{"formula": "RuSiTe4", "sg": "Pca21", "case": "2 + 2 superlattice", "xc": "PET-OMat-S (machine-learned potential)", "bulk modulus B [GPa]": 64}
{"formula": "monoclinic YLuBi2O8", "sg": "No. 5", "case": "1/1 superlattice", "xc": "DD-RSH-CAM+SOC", "calculated band-gap energy [eV]": 3.46}
{"formula": "scheelite-type BaWO4", "sg": "I41/a", "xc": "DFT-PBEsol", "remark": "doubtful", "hole conductivity effective mass (directional harmonic mean) [m₀]": 2.901}
{"formula": "cubic MgTiIrZn", "sg": "No. 216", "xc": "SG4", "formation energy per atom [eV/atom]": -0.42}
{"formula": "tetragonal RbKCu2C4", "sg": "No. 115", "case": "1/1 superlattice", "xc": "DFT (LDA)", "remark": "doubtful: it relaxed to a cell whose proportions differ from the given one's by over 8%", "average electron effective mass [m₀]": 0.37}
{"formula": "tetragonal Ga4P2AsSb", "sg": "No. 82", "xc": "DFT-PBEsol", "formation energy per atom [eV/atom]": -0.28}
{"formula": "monoclinic HfSnPb", "sg": "No. 12", "case": "2/2 superlattice", "xc": "PET-MAD-S 1.6 (machine-learned potential)", "bulk modulus B [GPa]": 77}
{"formula": "Zn2GaAl", "sg": "C2/m", "xc": "DFT-HSE06", "cell volume per atom [Å^3/atom]": 16.2}
{"formula": "tetragonal Pt2CuIn", "sg": "No. 139", "xc": "TM", "density of electronic states g(E) within roughly 0.4 eV on either side of the Fermi level [states/eV per atom]": 0.290}
{"formula": "rhombohedral Ti3Ag3Pt2", "sg": "No. 166", "case": "1/1 superlattice", "xc": "EAM (force field)", "cell volume per atom [Å^3/atom]": 16.5}
{"formula": "trigonal Ru6Co4CuNi", "sg": "No. 156", "case": "1/1 superlattice", "xc": "DFT (LDA)", "magnetization M [μ_B/atom]": 0.52}
{"formula": "TiNbAl2", "sg": "P4/mmm", "case": "3 + 3 superlattice", "xc": "DFT-HSE06", "calculated band-gap energy [eV]": 0.00}